beta-Ga2O3 (space group C2/m), manganese substituting for gallium (MnGa), octahedral Ga site, neutral, 4 unpaired electrons by PBEsol => interatomic distance r(Mn–O) to the 5th closest O atom 2.07 Å, bond-stretching force constant k between Mn and its 5th closest O atom 3.3 eV/Å², interatomic distance r(Mn–O) to the 6th closest O atom 2.22 Å, bond-stretching force constant k between Mn and its 6th closest O atom 0.8 eV/Å²